Simulation summary

With PBEsol, we obtain for GaScMgO4 (space group #160) a cell length a of 3.299 Å, a unit-cell parameter c of 25.05 Å, a crystallographic density D_x of 4.283 g/cc, an average nearest-neighbor distance of 1.971 Å and a Ga–neighbour distance averaged over the 5 closest atoms of 1.923 Å.

With PBEsol, we obtain for a 2D sheet of Cr2SOBr2 a cell length a of 3.348 Å, a b of 4.408 Å, an average nearest-neighbor distance of 2.268 Å, a vertical height h between the lowest and highest atoms of 5.452 Å, a S–neighbour distance averaged over the 4 closest atoms of 2.248 Å and an O–neighbour distance averaged over the 4 closest atoms of 2.178 Å.

With PBEsol, we obtain for ordered Si0.5Ge0.25Sn0.25 (space group #160) a cell length a of 4.065 Å, a unit-cell parameter c of 20.12 Å, a crystallographic density D_x of 4.282 g/cc, an average nearest-neighbor distance of 2.450 Å and a minimum interatomic distance excluding H atoms of 2.397 Å.

Calculations on Al3PAsSb (space group #156) with PBEsol yield a cell length a of 4.077 Å and a unit-cell parameter c of 10.03 Å.

Calculations on the Sb_Te defect in Zn3SeTe2 (space group #119) (1 in 10) with PBEsol yield a cell length a of 4.185 Å, a unit-cell parameter c of 17.78 Å, an average distance from the dopant site to its 4 nearest neighbors of 2.558 Å and a change in average atomic volume of -0.102 %.

Calculations on the Sb_Sn defect in SnSi2Ge3 (space group #156) (1 in 4) with PBEsol yield a cell length a of 4.061 Å, a unit-cell parameter c of 9.968 Å, an average distance from the dopant site to its 4 nearest neighbors of 2.633 Å and a change in average atomic volume of 0.307 %.

Calculations on ZnCr2O2Se2 (space group Cm) with PBEsol yield a cell length a of 11.92 Å, a b of 6.449 Å and a unit-cell parameter c of 6.642 Å.

Calculations on gamma′-tetrairon nitride with PBE yield a cell length a of 3.792 Å, a crystallographic density D_x of 7.227 g/cc, an average nearest-neighbor distance of 2.053 Å and a N–neighbour distance averaged over the 6 closest atoms of 1.896 Å. Experiment gives Fe4N (Pm-3m) a = 3.795 Å and a density of 7.21 g/cm³ (roaldite, γ').